DFT (r2SCAN) run on F diffusion along the Σ17 (530)[001] symmetric tilt grain boundary in bcc W (remark: this method missed its lab check) finished: migration barrier of the interstitial F (along [001]) = 0.56 eV, migration barrier of the interstitial F (along [3-50]) = 1.62 eV
r2SCAN+rVV10 run on clean ZrN(100) slab, etch step CH3F(g) → CH3 (on 1 Zr) + F (on 1 Zr) (CH3F breaking its C-F bond), 1.36 nm² cell (remark: not checked against measurements) finished: adsorption energy before reaction (negative if bound) = -0.56 eV, reaction energy (from the separated reactants to the product) = -3.54 eV
DD-PBE0 on HSE06 geometries run on m-HfO2, substitutional W on the Hf site adjacent to substitutional Al on the Hf site, charge 0, spin 1/2, about C1 symmetry, nucleus: Al with 6 O at 1.85 to 2.18 Å, part of the defect, 3.8 Å from the atom with the most spin finished: quadrupole coupling eQVzz/h of ²⁷Al = -4.21 MHz, net spin on the atom (in its Voronoi cell) = 0.001 electrons
DFT (r2SCAN) run on In-Ga-O in the amorphous phase (In:Ga at. ratio 1:5), O atom (bonded to 1 In and 2 Ga; 2.89 Å from the defect) at interstitial H (charge -1; as H on metal; nearest metals Ga at 1.5 Å, In at 2.2 Å, Ga at 2.7 Å, Ga at 3.1 Å and Ga at 3.2 Å) (remark: such values missed their lab check; a learned potential made the glass; usually not the lowest form at this charge) finished: quadrupole coupling C_Q of ¹⁷O = 5.22 MHz, field-gradient asymmetry η = 0.42
optB88-vdW//rev-vdW-DF2 run on the reaction Rh(Me-amd)(CO)2* → Rh(Me-amd)(CO)* + CO* on Rh(111) precovered with 7.6 CO per nm², 1.57 nm² cell, Me-amd: N,N'-dimethylacetamidinate (remark: the same calculation in rev-vdW-DF2 missed its lab check on clean surfaces' barriers; the top lies below the separated reactants or products) finished: activation barrier from the adsorbed reactant = -0.03 eV, energy of the transition state less that on the clean surface, both relative to the gas = 0.67 eV
RPBE//r2SCAN+rVV10 run on amorphous-state HfOF2, reaction HfH* + 3 F* → Hf vacancy + HfHF3(g) at a top Hf atom (originally bonded to 6 F), 1.39 nm² cell (remark: not checked against measurements; one site of one small amorphous model) finished: desorption energy of the etch product = 0.86 eV
PBEsol on r2SCAN geometries run on CuAl2 (I4/mcm, no. 140), Sc diffusion via vacancies, on Al's site, paired with a vacancy of Al (remark: the same calculation in r2SCAN missed its lab check; an upper bound) finished: activation energy of diffusion at a fixed vacancy concentration = 0.51 eV
HSE06 on r2SCAN geometries run on amorphous In-Ga-Zn oxide (In:Ga:Zn = 1:3:6), O atom (bonded to 1 Ga and 2 Zn; 3.11 Å from the defect) at an O vacancy holding two H (charge +2; as one H on metal and a hydroxyl; the missing O was bonded to 1 Ga and 3 Zn; nearest metals Ga at 1.6 Å, Zn at 2.1 Å, Zn at 2.1 Å, Zn at 2.6 Å and In at 3.4 Å) (remark: such values missed their lab check; a learned potential made the glass; the sign means little, as η is near 1) finished: quadrupole coupling C_Q of ¹⁷O = 5.62 MHz
r2SCAN+rVV10 run on NiSi(010) (clean surface, Pnma indexing, b = shortest axis), C atom (bonded to 3 H and N; one of 4 alike) of intact adsorbed W(NtBu)2(NMe2)2, coverage 0.44 per nm² (remark: the thin slab distorts; the surface is metastable, as it has a lower form; partly dissociated, with a bond stretched by over 18%) finished: shortest bond length C-H = 1.09 Å, longest bond length C-H = 1.10 Å, bond length C-N = 1.46 Å, height above the adsorbate-free surface's top heavy atom = 2.4 Å
DD-PBE0 on HSE06 geometries run on wurtzite GaN (P63mc), Mn on Ga's site next to a vacancy of Ga, charge -3, spin 2, about Cs symmetry, nucleus: Ga with 4 N at 1.90 to 1.95 Å, 3.23 Å from the atom with the most spin (remark: may be spin-contaminated) finished: quadrupole coupling eQVzz/h of ⁶⁹Ga = -11.6 MHz, net spin on the atom (in its Voronoi cell) = 0.010 electrons
HSE06//r2SCAN+rVV10 run on isolated F adatom on the bare InP(110) surface (remark: the same calculation in r2SCAN+rVV10 missed its lab check on barriers) finished: hopping diffusion barrier in the easiest direction = 0.572 eV, hopping diffusion barrier in the second easiest direction = 0.966 eV
LAK on r2SCAN geometries run on In-Ga-O in the amorphous phase (In:Ga at. ratio 3:1), O atom (bonded to 3 In; 2.37 Å from the defect) at an O vacancy with one H 2.3 Å away (charge -1; as H on metal; the missing O was bonded to 3 In; the metals nearest to the vacant site are In at 1.3 Å, In at 2.0 Å, In at 2.5 Å, In at 3.7 Å and In at 3.8 Å) (remark: such values missed their lab check; a learned potential made the glass; the structure isn't a minimum in HSE06; it may ionize in a larger cell; metals trap two of the electrons, and in HSE06 such forms are almost never as stable as charge +1) finished: quadrupole coupling C_Q of ¹⁷O = 3.44 MHz
ωB97M-V with measured sublimation enthalpies run on reaction Ir(hfac)(CO)2(g) + 1/2 SiH(CH3)3(g) → Ir(s) + 1/2 Si(CH3)3(OC(CF3)(CHC(CF3)(O)))(g) + 1/2 Hhfac(g) + 2 CO(g), Hhfac: hexafluoroacetylacetone (enol), hfac: hexafluoroacetylacetonate (remark: this method missed its lab check) finished: reaction enthalpy at 298 K = 0.08 eV
DFT (r2SCAN) run on MgAl2O4 (Fd-3m, no. 227), spinel structure, in shear on (111) along [1-10], other stresses relaxed (remark: not checked against measurements; in r2SCAN an instability sets in before the peak) finished: engineering shear strain at the peak stress = 42 %
HSE06 on r2SCAN geometries run on a-In–Ga–Zn–O with cation ratio In:Ga:Zn = 1:1:4, O atom (bonded to 1 In, 1 Ga and 1 Zn; 3.29 Å from the defect) at an O vacancy (charge +2; the missing O was bonded to 1 Ga and 3 Zn; nearest metals Ga at 1.8 Å, Zn at 2.0 Å, Zn at 2.3 Å, Zn at 2.5 Å and Ga at 2.9 Å) (remark: such values missed their lab check; a learned potential made the glass) finished: quadrupole coupling C_Q of ¹⁷O = 4.61 MHz
r2SCAN+rVV10 run on CaMgSi2O6 with an amorphous structure, reaction Mg-O + HF → Mg-F + H-O of one molecule with one Mg-O bond, at one 1.9 Å bond picked for a low transition state, with the attacked Mg bonded to 4 O, and the leaving O to 1 Si and 1 Mg at an angle of 141° to the bond, in the product (remark: a learned potential made the glass; other bonds change too; the molecule falls apart with no barrier; the attacked bond doesn't fully break) finished: Bader charge of the attacked Mg = 1.70 e, Bader charge of the leaving O = -1.51 e, Bader charge of the molecule's F = -0.85 e, Bader charge of the transferred H = 0.66 e
ωB97M-V//ωB97X-D3(BJ) run on homogeneous gas-phase protolytic reaction between NiCl2 and HI producing NiClI and HCl finished: Eckart tunneling factor at the highest transition state (100 °C) = 1, Eckart tunneling factor at the highest transition state (200 °C) = 1, Eckart tunneling factor at the highest transition state (300 °C) = 1, Eckart tunneling factor at the highest transition state (400 °C) = 1
r2SCAN on r2SCAN+rVV10 geometries run on dimerized Si(100) (2×1) fully covered by OH/H pairs, one per dimer, with the OH groups in line along one side of the row, intact adsorbed HF, coverage 0.85 per nm² (remark: the surface is metastable, as it has a lower form) finished: shift of the vacuum level by the adsorbate (relative to the adsorbate-free surface) = 0.38 eV
DFT (r2SCAN) run on zinc-blende GaP (F-43m), N on P's site next to Zn on Ga's site, charge -1, C3v symmetry, atom: the defect's N, with 3 Ga and 1 Zn as neighbours finished: single-atom (Einstein) wavenumber (stiffest axis, with all other atoms held) = 506 cm-1, single-atom (Einstein) wavenumber (middle axis, with all other atoms held) = 505 cm-1, single-atom (Einstein) wavenumber (softest axis, with all other atoms held) = 424 cm-1
PBE0-D3(BJ) on a saddle from the learned potential OrbMol-v2 run on the gas-phase protolysis MoHCp(CO)3 + HI → MoCpI(CO)3 + H2 (remark: not checked against measurements; DFT didn't confirm this saddle) finished: transition-state electronic energy relative to the separated reactants (singlet path) = 116.1 kJ/mol
B3LYP-D4/C-PCM run on intermediate in the aqueous cleavage of the Si-O bond of Si(OSiH3)3-OH (a cluster model of SiO2) by OH⁻ with N(CH3)4⁺, 3 further explicit waters, etchant at 1 mol/L, its parts already together, associative path; at this point: adduct finished: Si-O distance (bond to the leaving group) = 1.696 Å
optB86b-vdW run on bilayer of α-In2Se3-type In2S3 (fourfold side down) on α-In2Se3-type In2S3 (fourfold side up) midway between AcBbA BcCaB and AcBbA CaAbC stacking, at +2% biaxial strain, sites lettered from the bottom, anions in capitals (remark: not checked against measurements; a layer's own planes slip at some shifts, so it may keep its form only by symmetry) finished: energy relative to AcBbA BcCaB stacking = 23.90 meV per unit cell, interlayer spacing between the facing atomic planes = 3.070 Å
hybrid DFT (HSE06) run on oxygen vacancy with incorporated hydrogen near the interface between amorphous ZrO2 and the amorphous Al2O3 beneath it, 1.8 Å into the amorphous ZrO2 from interface 1 (remark: one site in one model) finished: net spin moment (charge state +1) = 0.00 μB, length of the H atom's shortest bond, to Zr (charge state +1) = 1.992 Å, intrinsic atomic orbital (IAO) charge of the H atom (charge state +1) = -0.32 e
DFT (r2SCAN) run on In-Zn-O in the amorphous phase (In:Zn at. ratio 1:1), O atom (neighbours Zn at 2.02 Å (which has 4 O), In at 2.12 Å (5 O), In at 2.16 Å (5 O), Zn at 2.26 Å (4 O); 1.61 Å from the defect) at an O vacancy (charge +2; the missing O was bonded to 2 In and 2 Zn; nearest metals Zn at 2.1 Å, Zn at 2.2 Å, In at 2.3 Å, In at 2.8 Å and In at 3.3 Å) (remark: such values missed their lab check; a learned potential made the glass; the sign means little, as η is near 1) finished: quadrupole coupling C_Q of ¹⁷O = -2.98 MHz, field-gradient asymmetry η = 0.93
hybrid DFT (HSE06) run on Si2N2O (Cmc21, no. 36), substitutional Ni on the Si site, charge -1, spin 3/2, about C1 symmetry, nucleus: Ni with 1 O at 1.78 Å and 3 N at 1.87 to 1.88 Å, part of the defect and with the most spin (remark: transition-metal guests' couplings missed their lab check; much of the isotropic part may be the PAW potential's error; the orbital term is left out, and may be large) finished: isotropic ⁶¹Ni hyperfine coupling a = 61.2 MHz
harmonic transition-state theory on optB88-vdW//rev-vdW-DF2 run on cyclo[CH(SiI)CHCHCHCH]* → (Cp)* + SiI* on the Mo/Si-terminated tetragonal MoSi2(110) surface (remark: the same calculation in rev-vdW-DF2 missed its lab check on barriers; the saddle has no imaginary mode on a rigid slab; the barrier may be too low, as DFT didn't follow the whole path; a much lower path may exist) finished: log10 of the forward rate constant in s⁻¹ (200 °C) = 2.1, log10 of the forward rate constant in s⁻¹ (300 °C) = 4.2, log10 of the forward rate constant in s⁻¹ (400 °C) = 5.8, log10 of the backward rate constant in s⁻¹ (300 °C, per site at unit coverages) = 6.3
PBEsol on HSE06 geometries run on zincblende SiC, substitutional Co on the Si site, 3C polytype, charge 0, spin 1/2, about Cs symmetry, nucleus: Co with 4 C at 1.93 to 1.94 Å, part of the defect and with the most spin (remark: transition-metal guests' couplings missed their lab check; another electronic state than HSE06's; the orbital term is left out, and may be large) finished: isotropic ⁵⁹Co hyperfine coupling a = -35.6 MHz, axial ⁵⁹Co hyperfine coupling b (A∥ = a + 2b) = 93.5 MHz
r2SCAN+rVV10 run on OH-terminated amorphous InGaZnO4 (6.9 OH nm⁻²), reaction OH* + EtOH → OEt* + H2O (surface group's replacement), 1.16 nm² cell (remark: one patch of a glass that a learned potential made; charges from the smooth valence density) finished: Bader charge of the reacting H atom at the transition state = 0.70 e
LC-ωPBE-D3(BJ)/SMD//B3LYP-D4 run on Si–Si cleavage step in silicon wet etching by aqueous HF with H3O⁺ (cluster model SiH(SiH3)(OH)-SiH3), 3 further explicit waters, etchant at 1 mol/L, its parts already together, associative path (remark: this method missed its lab check; the change with temperature is unreliable) finished: log10 of the Eyring rate per bond in s⁻¹ (80 °C, 1 mol/L of preassociated etchant) = -6.8
HSE06 on r2SCAN geometries run on Ga-Zn-O in the amorphous phase (Ga:Zn at. ratio 5:1), Ga atom (bonded to 5 O; 4.00 Å from the defect) at interstitial H (charge +1; as a hydroxyl; nearest metals Ga at 2.4 Å, Zn at 2.6 Å, Ga at 2.6 Å, Zn at 3.1 Å and Ga at 3.1 Å) (remark: such values missed their lab check; a learned potential made the glass; includes a lasting rearrangement of the glass) finished: quadrupole coupling C_Q of ⁷¹Ga = 14.1 MHz
r2SCAN+rVV10 + transition-state theory with a kT/h prefactor run on O vacancy near the SiO2/Si0.5Ge0.5(001) interface, with Si0.5Ge0.5 strained to Si, 0.9 Å into the Si0.5Ge0.5 from interface 1, total charge 0, reaction: Si-Si + HF → Si-F + H-Si (remark: one path at one site in one model; the reactants have a lower arrangement; not checked against measurements) finished: log10 of the zero-point-corrected forward rate per second (at 125 °C) = 4.4, log10 of the zero-point-corrected forward rate per second (at 400 °C) = 8.1
r2SCAN+rVV10 run on fluorine-terminated bixbyite-type In2O3(111) with a F surface density of 3.4 nm⁻², ligand transfer F* + HBr → Br* + HF, which hands Br to a top In atom (originally bonded to 3 O and 3 F), 1.78 nm² cell (remark: not checked against measurements; the reagent may bind far more strongly at the surface's O) finished: adsorption energy before reaction (negative if bound) = -0.27 eV